Within r2SCAN, Ba$_2$CaAl [P4/mmm] (on the lattice of Sr2CaAl) is found to have a density of states N(E) averaged over approximately E$_F$ ± 0.2 eV of 0.782 states/eV per atom, a polarization-averaged intraband plasma energy of 2.937 eV, a Drude ħω_p (ab-plane component) of 3.275 eV, a ħω_p,c of 2.103 eV, a direction-averaged ρλ of 25.32 10⁻¹⁶ Ω m² and a (ρλ)_ab of 21.16 10⁻¹⁶ Ω m². Within r2SCAN, Cd$_2$PtAg [P4/mmm] is found to have a density of states N(E) averaged over approximately E$_F$ ± 0.2 eV of 0.322 states/eV per atom, a polarization-averaged intraband plasma energy of 7.529 eV, a Drude ħω_p (ab-plane component) of 8.310 eV, a ħω_p,c of 5.653 eV, a direction-averaged ρλ of 10.40 10⁻¹⁶ Ω m² and a (ρλ)_ab of 8.786 10⁻¹⁶ Ω m². Within PBEsol, La$_3$SeS$_2$ [P$\bar{3}$m1] is found to have a density of states N(E) averaged over approximately E$_F$ ± 0.2 eV of 0.586 states/eV per atom, a G$_{VRH}$ of 40.64 GPa, a VRH-averaged elastic modulus E of 105.2 GPa, an elastic stiffness c11 of 137.6 GPa, an elastic stiffness c12 of 47.08 GPa and an elastic stiffness c13 of 70.65 GPa. TiBiS$_2$ [P$\bar{6}$m2] (on the lattice of TiBiSe2) was studied in r2SCAN, where its density of states N(E) averaged over approximately E$_F$ ± 0.2 eV equals 0.305 states/eV per atom, its avg. Fermi velocity v$_F$ equals 7.038 10⁵ m/s, its spin polarization ratio near the Fermi energy equals 29.36 % and its highest spin magnetic moment among all atomic sites equals 0.714 μ_B. HfPd [Pmma] was studied in WC, where its density of states N(E) averaged over approximately E$_F$ ± 0.2 eV equals 0.887 states/eV per atom and its avg. Fermi velocity v$_F$ equals 3.928 10⁵ m/s. CaZnSn [P6$_3$mc] (at 1 GPa) was studied in r2SCAN, where its density of states N(E) averaged over approximately E$_F$ ± 0.2 eV equals 0.085 states/eV per atom. Within PBEsol+SOC, NdNi4Ag [F-43m] is found to have a density of states N(E) averaged over approximately E$_F$ ± 0.2 eV of 2.363 states/eV per atom, a highest spin magnetic moment among all atomic sites of 2.794 μ_B and a magnitude of the largest atomic orbital magnetic moment of 2.904 μ_B. Within r2SCAN, SrCuGe$_3$ [I4mm] is found to have a density of states N(E) averaged over approximately E$_F$ ± 0.2 eV of 0.209 states/eV per atom. Within OFR2, TaNiSi [P$\bar{6}$m2] is found to have a density of states N(E) averaged over approximately E$_F$ ± 0.2 eV of 0.495 states/eV per atom and an avg. Fermi velocity v$_F$ of 2.631 10⁵ m/s. Within optB88-vdW, Li$_3$Zn [P$\bar{6}$m2] is found to have a density of states N(E) averaged over approximately E$_F$ ± 0.2 eV of 0.374 states/eV per atom and an avg. Fermi velocity v$_F$ of 8.140 10⁵ m/s. Sr$_2$Fe$_2$OS$_2$H$_2$ [I4/mmm] was studied in r2SCAN, where its density of states N(E) averaged over approximately E$_F$ ± 0.2 eV equals 0.248 states/eV per atom, its spin polarization ratio near the Fermi energy equals -99.65 % and its highest spin magnetic moment among all atomic sites equals 3.428 μ_B. Within r2SCAN, ZrNb$_2$C$_2$ [R$\bar{3}$m] (on the lattice of TaNb2C2) is found to have a density of states N(E) averaged over approximately E$_F$ ± 0.2 eV of 0.241 states/eV per atom, a polarization-averaged intraband plasma energy of 3.695 eV, a Drude ħω_p (ab-plane component) of 3.852 eV, a ħω_p,c of 3.359 eV, a direction-averaged ρλ of 21.41 10⁻¹⁶ Ω m² and a (ρλ)_ab of 19.92 10⁻¹⁶ Ω m². Within r2SCAN, L12 TaRh3 [Pm-3m] (-2.4% uniaxial strain along [001]) is found to have a density of states N(E) averaged over approximately E$_F$ ± 0.2 eV of 0.487 states/eV per atom, an avg. Fermi velocity v$_F$ of 5.614 10⁵ m/s, a strain energy E$_s$ of 8.800 meV/atom and a uniaxial stress (+ tensile, − compressive) of -8.044 GPa. VCr$_3$B$_2$ [Fmm2] (+0.8% uniaxial strain along [001]) was studied in WC, where its density of states N(E) averaged over approximately E$_F$ ± 0.2 eV equals 0.836 states/eV per atom. MgLaGe$_2$ [P4/mmm] was studied in optPBE-vdW, where its density of states N(E) averaged over approximately E$_F$ ± 0.2 eV equals 0.506 states/eV per atom, its avg. Fermi velocity v$_F$ equals 6.856 10⁵ m/s, its G$_{VRH}$ equals 32.70 GPa, its VRH-averaged elastic modulus E equals 82.34 GPa, its elastic stiffness c11 equals 88.65 GPa and its elastic stiffness c12 equals 32.87 GPa. WPd$_2$Ag [P4/mmm] (+1.5% biaxial strain in the (001) plane) was studied in TPSS, where its density of states N(E) averaged over approximately E$_F$ ± 0.2 eV equals 0.460 states/eV per atom and its avg. Fermi velocity v$_F$ equals 5.556 10⁵ m/s.